Calculated properties

Calculations on a free-standing [110] NW (diameter 1.28 nm) of HfN (Fm-3m, no. 225) (36 atoms per unit cell, composition Hf18N18) with r2SCAN meta-GGA (remark: not checked against measurements; magnetic here, unlike the bulk, perhaps spuriously) yield an energy per atom relative to the bulk crystal at 0 K of 0.546 eV/atom and an excess energy per unit nominal surface area at 0 K of 2.45 J m⁻².